Computed values

[r2SCAN] 4H-SiC (P63mc), Si on C's site next to a vacancy of C, 4H polytype, charge +2, C1 symmetry, atom: the defect's Si, with 4 Si as neighbours: largest wavenumber from the one-atom partial Hessian (rest of the lattice frozen) = 522 cm-1, Einstein wavenumber along the intermediate principal axis (all other atoms fixed) = 500 cm-1, single-atom vibrational frequency in the softest direction with all other atoms frozen = 464 cm-1
[r2SCAN] c-In₂O₃, O–H defect pair (Oᵢ–Hᵢ), charge +1, C1 symmetry, atom: the defect's O, with 1 H, 1 O and 2 In as neighbours: largest wavenumber from the one-atom partial Hessian (rest of the lattice frozen) = 683 cm-1, Einstein wavenumber along the intermediate principal axis (all other atoms fixed) = 511 cm-1, single-atom vibrational frequency in the softest direction with all other atoms frozen = 267 cm-1
[r2SCAN] zinc-blende Si₀.₅Ge₀.₅, O–H defect pair (Oᵢ–Hᵢ), an ordered alloy, charge +1, C1 symmetry, atom: the defect's O, with 1 H, 1 Si and 1 Ge as neighbours (remark: further local modes may be missing): largest wavenumber from the one-atom partial Hessian (rest of the lattice frozen) = 906 cm-1, Einstein wavenumber along the intermediate principal axis (all other atoms fixed) = 699 cm-1, single-atom vibrational frequency in the softest direction with all other atoms frozen = 171 cm-1
[PBEsol at r2SCAN's lattice] wurtzite GaN, vacancy–F defect pair (V_Ga–F_N), charge 0, C1 but nearly Cs symmetry, atom: the defect's F, with 3 Ga as neighbours: largest wavenumber from the one-atom partial Hessian (rest of the lattice frozen) = 290 cm-1
[r2SCAN] monoclinic ZrO₂ (P2₁/c, no. 14), H–Mg defect pair (Hᵢ–Mg_Zr), charge -1, C1 symmetry, atom: the defect's H, with 1 O, 1 Mg and 1 Zr as neighbours: largest wavenumber from the one-atom partial Hessian (rest of the lattice frozen) = 3150 cm-1, Einstein wavenumber along the intermediate principal axis (all other atoms fixed) = 1104 cm-1, single-atom vibrational frequency in the softest direction with all other atoms frozen = 714 cm-1
[r2SCAN] β-Ga₂O₃, O–O defect pair (Oᵢ–Oᵢ), charge -2, Ci symmetry, atom: one of the defect's two O, with 1 O and 2 Ga as neighbours: largest wavenumber from the one-atom partial Hessian (rest of the lattice frozen) = 809 cm-1, Einstein wavenumber along the intermediate principal axis (all other atoms fixed) = 618 cm-1, single-atom vibrational frequency in the softest direction with all other atoms frozen = 275 cm-1
[r2SCAN] alpha-quartz SiO2 (P3221), interstitial C, charge 0, C1 symmetry, atom: the defect's C, with 1 O and 2 Si as neighbours: largest wavenumber from the one-atom partial Hessian (rest of the lattice frozen) = 1264 cm-1, Einstein wavenumber along the intermediate principal axis (all other atoms fixed) = 934 cm-1, single-atom vibrational frequency in the softest direction with all other atoms frozen = 512 cm-1
[r2SCAN] diamond (C), O–Mg defect pair (O_C–Mg_C), charge -1, Cs symmetry, atom: the defect's O, with 2 C and 1 Mg as neighbours: largest wavenumber from the one-atom partial Hessian (rest of the lattice frozen) = 895 cm-1, Einstein wavenumber along the intermediate principal axis (all other atoms fixed) = 796 cm-1, single-atom vibrational frequency in the softest direction with all other atoms frozen = 576 cm-1